DFT results

crystal  symmetry  theory  result
trigonal Mg₂SiO₄  #164  r2SCAN meta-GGA  magnetic moment per atom 0.00 μ_B/atom
orthorhombic Cs₂CdBr₄  #40  DFT (PBE)  calculated energy gap 3.54 eV
Tl3NbO4  Imm2  r²SCAN+rVV10  cell volume per atom 20.5 Å3/atom
cubic AlCr₅S₈  #216  r2SCAN meta-GGA  calculated minimum direct band gap 0.83 eV
trigonal KYMgCl₆  #149  r²SCANh  cell volume per atom 26.8 Å3/atom
trigonal BiSiTe₃  #162  r²SCAN+rVV10  calculated density 6.11 g/cm3; energy above the lowest-energy combination of other phases -49 meV per atom; crystal binding energy relative to isolated atoms 3.19 eV/atom
CoSeS  P213  r2SCAN meta-GGA  calculated density 6.07 g/cm3; energy above the lowest-energy combination of other phases 24 meV per atom; crystal binding energy relative to isolated atoms 3.78 eV/atom; Fermi-level density of states 0.29 per eV per atom
orthorhombic TaWFeB₂  #65  r2SCAN meta-GGA  magnetic moment per atom 0.00 μ_B/atom